| Compound | Space group | Method | Result |
|---|---|---|---|
| Zr2MnRu5B2 | P4/mbm | r2SCAN meta-GGA | 4d orbital population per Zr atom (occupied states) 2.9; mean energy of the filled zirconium 4d states measured from the Fermi level -2.69 eV; 3d orbital population per Mn atom (occupied states) 5.5; mean energy of the filled manganese 3d states measured from the Fermi level -2.58 eV; 4d orbital population per Ru atom (occupied states) 7.3; mean energy of the filled ruthenium 4d states measured from the Fermi level -2.64 eV |
| FeRh6Al5 | Cmmm | r2SCAN meta-GGA | volume per atom 13.2 A^3/atom |
| ZrPdPt2 | P4/mmm | r2SCAN meta-GGA | volume per atom 16.2 A^3/atom |
| YFe4B4 | P4_2/n | r2SCAN meta-GGA | nearest-neighbour spacing d(B–B) 1.73 Å; shortest Fe–B bond length 2.01 Å; shortest Y–B bond length 2.73 Å |
| TiV6Al2 | C2/m | r2SCAN meta-GGA | DOS at the Fermi level 0.53 per eV per atom |
| TbCu4Ag | F-43m | r2SCAN meta-GGA | V_zz at the Tb nucleus 0.00 ×10²¹ V/m²; V_zz at the Cu nucleus -3.89 ×10²¹ V/m²; η of the EFG at Cu 0.00; Cu quadrupolar coupling constant C_Q (absolute value) 20.7 MHz; highest-frequency Cu NQR line 10.3 MHz; V_zz at the Ag nucleus 0.00 ×10²¹ V/m² |
| Y2Pt2O7 | Fd-3m | r2SCAN meta-GGA | rate of change of the band gap with pressure 14.4 meV/GPa; calculated volumetric deformation potential of the energy gap -3.06 eV; calculated V(∂E_g^dir/∂V) -3.83 eV; K 212 GPa |
| Ti4Bi2P | I4/mcm | r2SCAN meta-GGA | Bi quadrupolar coupling constant C_Q (absolute value) 187 MHz; highest-frequency Bi NQR line 31.0 MHz; V_zz at the P nucleus 7.70 ×10²¹ V/m²; η of the EFG at P 0.00 |